Simulation summary

| formula | symmetry | method | remark | energy of formation [eV/atom] |
|---|---|---|---|---|
| tetragonal PdTi2Zn | #123 | DFT-PBEsol | - | -0.36 |
| CdHgSTe | Pmm2 | DFT-PBE | doubtful: it includes the strain energy of another functional's geometry | -0.33 |